formula, space group, case, theory, remark, defect formation energy [eV]
trigonal TiWCN, P3, "neutral Ti-site vacancy (V_Ti) (site 3 of 3), 36-atom supercell, elemental reference states", DFT-PBEsol, -, 7.20
orthorhombic TaPtTe₅, Cmcm, "neutral H interstitial defect (Hᵢ), 42-atom supercell, elemental reference states", r2SCAN+D3(BJ), -, 0.84
triclinic Ga₃BAs₄, P1, "neutral As-site vacancy (V_As) (site 1 of 4), 32-atom supercell, elemental reference states", SevenNet-l3i5 (machine-learned potential), -, 1.81
monoclinic Hf₃Rh₂NiInAl₂, Cm, "neutral Rh-site vacancy (V_Rh), 27-atom supercell, elemental reference states", PET-OMat-S (machine-learned potential), -, 2.80
Fr2AgBiCl6, Fm-3m, "neutral Fr vacancy, 30-atom cell, from the pure elements", DFT-HSE06, doubtful: it includes the strain energy of another functional's geometry, 4.83
rhombohedral LaAu₄AgGa₂, R-3m, "neutral antisite Ga on the Ag sublattice (Ga_Ag), 32-atom supercell, elemental reference states", DFT-r2SCAN, doubtful, -0.20
LaYSc2O6, Pmn21, "neutral Sc-on-Y antisite, 40-atom cell, from the pure elements", r2SCAN+D3(BJ), -, 0.87
hexagonal YRh₆Si₄, P-6m2, "neutral Rh-site vacancy (V_Rh) (4-fold site), 33-atom supercell, elemental reference states", DFT-HSE06, doubtful: it includes the strain energy of another functional's geometry, 2.45
rhombohedral Au₂Ag₂In, R3m, "neutral Au-site vacancy (V_Au) (next to 9 Au and 3 In), 35-atom supercell, elemental reference states", MACE-MPA-0 (machine-learned potential), -, 0.21
monoclinic SrPO₃F, P2₁/c, "neutral interstitial O (Oᵢ), 24-atom supercell, elemental reference states", r2SCAN+D4, -, 2.21
tetragonal Mg₂Pt₉Sn, P4/mmm, "neutral Pt-site vacancy (V_Pt) (site 3 of 4), 24-atom supercell, elemental reference states", DFT-PBEsol, -, 2.18
monoclinic MgCdZnSe₃, Cm, "neutral Se-site vacancy (V_Se) (next to 1 Cd, 1 Mg and 2 Zn), 36-atom supercell, elemental reference states", DFT-HSE06, doubtful: it includes the strain energy of another functional's geometry, 3.51